At the r2SCAN on HSE06 geometries level, substitutional W in Ge-I (at the measured lattice, charge -1, spin 1/2, about D2d symmetry, nucleus: Ge with 1 W at 2.45 Å and 3 Ge at 2.45 to 2.46 Å, 2.45 Å from the atom with the most spin, mean of 4 alike) (remark: the isotropic part lacks core polarization) shows a ⁷³Ge isotropic HF parameter a of 14.3 MHz and a ⁷³Ge axial hyperfine parameter b (defined by A∥ = a + 2b) of 0.24 MHz.